Calculated properties

| compound | space group | system | method | result |
|---|---|---|---|---|
| Ag$_{2}$Al intermetallic | #129 | (100) surface, 7.1 Å thick layer | MS-PBEl | vacuum work function 3.8 eV |
| manganese cobalt germanide (MnCoGe) | #194 | substitutional vanadium on the Mn site, dopant: V, 25% | PBEsol+DMFT | long-time d-shell moment in the paramagnet (maximum over sites) 2.873 μB; maximum instantaneous local moment of a d shell 3.183 μB |
| ordered Hf$_{3.5}$Ti$_{0.5}$MoIr$_{3}$ | #5 | - | MACE-MPA-0 (machine-learned potential) | v$_{t}$ (polycrystal) 2.151 km s⁻¹; Debye temperature from elastic constants 278.0 K |
| CoNiMn$_{2}$ intermetallic | #123 | - | DFT-PBEsol | theoretical electronic band gap 0.0 eV |